We ran HSE06 at r²SCAN's lattice on the (F<sub>N</sub> + F<sub>N</sub>) complex in wurtzite GaN (P6<sub>3</sub>mc) (defect charge +2, C1 point symmetry) and found that its mean F–Ga distance over 2 neighbors of the defect F with the shorter nearest-Ga distance is 2.051 Å and its average distance to 2 neighbouring Ga atoms from the defect F whose closest Ga is further away is 2.089 Å.